rev-vdW-DF2 gives Cu2HgSiSe4 (I-42m) a formation energy per atom of -0.23 eV atom⁻¹.

OFR2 predicts that LaIrZn (P-6m2) has a formation energy per atom of -0.59 eV atom⁻¹.

r²SCAN+SOC gives Pt3Ag (Cmmm) a formation energy per atom of -0.02 eV atom⁻¹.

rSCAN predicts that KMgTlF4 (I4mm) (remark: doubtful: it includes the strain energy of another functional's geometry) has a formation energy per atom of -3.06 eV atom⁻¹.

LDA predicts that V5WC3 (P3m1) has a formation energy per atom of -0.46 eV atom⁻¹.

rev-vdW-DF2 gives InAl3AsBi3 (Amm2) a formation energy per atom of -0.04 eV atom⁻¹.

PET-OMAD-S (machine-learned potential) gives ordered Hf0.75Zr0.25C (Pm-3m) a formation energy per atom of -0.99 eV atom⁻¹.

LDA predicts that SnGe2S6 (Fdd2) (remark: doubtful: it includes the strain energy of another functional's geometry) has a formation energy per atom of -0.39 eV atom⁻¹.

PBEsol predicts that KAg2InCl6 (R-3) has a formation energy per atom of -1.07 eV atom⁻¹.

MS2 predicts that YOsGe3 (I4mm) has a formation energy per atom of -0.46 eV atom⁻¹.

WC predicts that Bi2GeO5 (Cmc2_1) (remark: doubtful: it includes the strain energy of another functional's geometry) has a formation energy per atom of -1.44 eV atom⁻¹.

PBEsol gives BaAgI5Br (P1) a formation energy per atom of -0.93 eV atom⁻¹.

r²SCAN+D4 gives MgGa2Se2Te2 (P1) a formation energy per atom of -0.75 eV atom⁻¹.

optB88-vdW gives AgCu (P6_3/mmc) a formation energy per atom of 0.38 eV atom⁻¹.

PBEsol gives La4Te2Se2H3F (Cm) a formation energy per atom of -1.79 eV atom⁻¹.

PET-MAD-S 1.6 (machine-learned potential) predicts that NaLiSn2Br6 (R3) has a formation energy per atom of -1.30 eV atom⁻¹.

SCAN predicts that NaGaSe2 (I-42d) has a formation energy per atom of -0.96 eV atom⁻¹.

vdW-DF3-opt1 gives BaCuScSe3 (P21/m) (remark: doubtful: it includes the strain energy of another functional's geometry) a formation energy per atom of -1.53 eV atom⁻¹.

MS-PBEl predicts that Ca2Cu2AsSb (P-6m2) has a formation energy per atom of -0.73 eV atom⁻¹.

PBEsol predicts that Zr3VCN (Imm2) has a formation energy per atom of -0.88 eV atom⁻¹.

r²SCAN+SOC gives SrLaLiSSe2 (Cmcm) (remark: doubtful: it includes the strain energy of another functional's geometry) a formation energy per atom of -2.14 eV atom⁻¹.

vdW-DF2 gives LiCuInAlTe2S2 (P1) a formation energy per atom of -0.80 eV atom⁻¹.

LDA predicts that HfRhPdCu (Pmmm) (remark: doubtful: it includes the strain energy of another functional's geometry) has a formation energy per atom of -0.74 eV atom⁻¹.

SevenNet-l3i5 (machine-learned potential) predicts that HZnOF (Pnma) has a formation energy per atom of -1.63 eV atom⁻¹.